First-principles data

| Compound | Space group | System | Theory | Result | observed |
|---|---|---|---|---|---|
| CaPbF4 | R-3m | - | PET-MAD-S 1.6 (machine-learned potential) | volume 15 Å³/atom | - |
| rhombohedral GaIn<sub>2</sub>O<sub>6</sub>Y | R3, no. 146 | on the lattice of ScIn2GaO6 | DFT (PBEsol) | hole mass (harmonic mean over directions) 1.742 m_e | - |
| trigonal AgPtSn<sub>2</sub> | P-3m1, no. 164 | - | DFT (PBE) | elastic constant C13 59.03 GPa; elastic constant C33 121.7 GPa; elastic constant C44 33.31 GPa; Poisson's ratio (Hill average) 0.368; longitudinal speed of sound in a polycrystal 3.304 km/s; transverse speed of sound in a polycrystal 1.512 km/s | - |
| SrMgH4 | Cmc21 | - | mBJ | calculated band gap 4.6 eV | - |
| orthorhombic KRbTe<sub>3</sub> | Cmc2<sub>1</sub>, no. 36 | - | MACE-MPA-0 (machine-learned potential) | volume 43 Å³/atom | - |
| Al4P2AsSb | Pmm2 | at 3 GPa | PBE+D3 | mean electron effective mass 0.26 m_e | - |
| orthorhombic AsLi<sub>3</sub>O<sub>4</sub> | Pmn2<sub>1</sub>, no. 31 | +1% biaxial strain in the (001) plane | DFT (PBE) | longest distance from Li to its first shell of neighbours 2.048 Å; strain normal to the (001) plane -0.582 % | - |
| Nb3Sb | Pm-3n | - | DFT (PBE) | density 8.971 g/cm³; mean distance to the nearest neighbour 2.724 Å; lattice constant a 5.293 Å; mean distance from the Sb site to its 12 nearest neighbours 2.959 Å | density = 9.126 g/cm³ (β-W), a = 5.264 Å (β-W) |
| Al4Zr2C5 | R-3m | - | r2SCAN meta-GGA | lattice constant a 3.341 Å; lattice constant c 41.00 Å; density 4.405 g/cm³; mean distance to the nearest neighbour 2.090 Å; shortest distance from Al to its first shell of neighbours 1.936 Å; longest distance from Al to its first shell of neighbours 2.158 Å | - |
| SnGe2SiO8 | Imm2 | - | DFT (PBE) | hole mass (harmonic mean over directions) 1.474 m_e | - |
| trigonal Li<sub>2</sub>N<sub>2</sub>Zr | P-3m1, no. 164 | -1.5% uniaxial strain along [11-20] | HSE06@PBE | calculated smallest direct gap 3.585 eV | - |
| ScSr2NbO6 | P4/mmm | - | DFT (PBEsol) | elastic constant C33 305.3 GPa; elastic constant C44 64.98 GPa | - |